crystal, system, functional, remark, isotropic component of the tin-119 hyperfine tensor [MHz], ¹¹⁹Sn dipolar hyperfine coupling T (A∥ = a_iso + 2T) [MHz]
tetragonal rutile SnO2, "Sn-site Co, charge 0, spin 1/2, about D2h symmetry, nucleus: Sn with 6 O at 2.06 to 2.07 Å, 5.85 Å from the atom with the most spin, mean of 4 alike", PBEsol on HSE06 geometries, the isotropic part lacks core polarization, -0.31, -0.11